Simulation summary

TiB2 (titanium diboride) (space group #191), N_i center, under 1 bar each of NH3 and H2, if no compound forms; RPBE on rescaled r2SCAN geometries (remark: not checked against measurements); base-10 logarithm of the solid solubility of nitrogen at 100 °C in atoms per matrix atom: -71.8; base-10 logarithm of the solid solubility of nitrogen at 400 °C in atoms per matrix atom: -39.1; base-10 logarithm of the solid solubility of nitrogen at 800 °C in atoms per matrix atom: -23.7
Ti2AlC (space group P63/mmc), interstitial N, under 1 bar each of NH3 and H2, if no compound forms; DFT-r2SCAN (remark: not checked against measurements; beyond the dilute limit, so only a formal value); base-10 logarithm of the solid solubility of nitrogen at 100 °C in atoms per matrix atom: 11.3; base-10 logarithm of the solid solubility of nitrogen at 400 °C in atoms per matrix atom: 6.6; base-10 logarithm of the solid solubility of nitrogen at 800 °C in atoms per matrix atom: 4.6
TaSi2 (tantalum disilicide) (space group #180), N_i center, under 1 bar of N2, if no compound forms; RPBE on rescaled r2SCAN geometries (remark: not checked against measurements); base-10 logarithm of the solid solubility of nitrogen at 100 °C in atoms per matrix atom: -34.1; base-10 logarithm of the solid solubility of nitrogen at 400 °C in atoms per matrix atom: -21.0; base-10 logarithm of the solid solubility of nitrogen at 800 °C in atoms per matrix atom: -14.9
V2AlC (space group P63/mmc), interstitial N, under 1 bar each of NH3 and H2, if no compound forms; PBEsol on rescaled r2SCAN geometries (remark: not checked against measurements; beyond the dilute limit, so only a formal value); base-10 logarithm of the solid solubility of nitrogen at 100 °C in atoms per matrix atom: -0.8; base-10 logarithm of the solid solubility of nitrogen at 400 °C in atoms per matrix atom: -0.2; base-10 logarithm of the solid solubility of nitrogen at 800 °C in atoms per matrix atom: 0.2
IrO2 (iridium oxide) (space group #136), N_i center, N takes a site of O and pushes that atom out, under 1 bar each of NH3 and H2, if no compound forms; RPBE on rescaled r2SCAN geometries (remark: not checked against measurements); base-10 logarithm of the solid solubility of nitrogen at 100 °C in atoms per matrix atom: -62.5; base-10 logarithm of the solid solubility of nitrogen at 400 °C in atoms per matrix atom: -34.2; base-10 logarithm of the solid solubility of nitrogen at 800 °C in atoms per matrix atom: -20.9